First-principles data

crystal, space group, system, functional, remark, valence band maximum below the vacuum level [eV]
Zn2SiO4, "I-42m, #121", "(101) slab, 12.1 Å thick film", BEEF-vdW, -, 7.3
SrAg2Te2, P-3m1, "(10-11) surface, 14.2 Å film", HSE06, -, 4.8
Ba2CaWO6, C2/m, "(010) surface, 5.9 Å film", PBEsol, -, 5.0
ZrGeO4, "P21/c, #14", "(010) slab, 7.0 Å thick film", HSE06, -, 8.6
RbH2OF, Pnma, "(010) surface, 4.1 Å film", BLYP, "doubtful: the cells may differ in a second way, such as a distortion that only some of them made, so their differences needn't come from the stated change", 6.0
SrZnBiSb, I4/mmm, "(100) surface, 4.5 Å film", PBEsol, -, 4.3
HgZn3S3Se, "R3m, #160", "(11-20) slab, 9.8 Å thick film", BEEF-vdW, -, 6.1
Ga4AlP5, R3m, "(11-20) surface, 3.8 Å film", PBEsol, -, 5.7